SrIr4Ga2Ge4 (I-42m); r²SCAN; Ga quadrupolar coupling magnitude: 48.8 MHz; maximum gallium nuclear quadrupole resonance (NQR) frequency: 26.3 MHz; electric field gradient (EFG) Vzz at germanium nuclei: -18.7 ×10²¹ V/m²; electric field gradient asymmetry η at the germanium nucleus: 0.16; Ge quadrupolar coupling magnitude: 88.8 MHz; maximum germanium nuclear quadrupole resonance (NQR) frequency: 14.8 MHz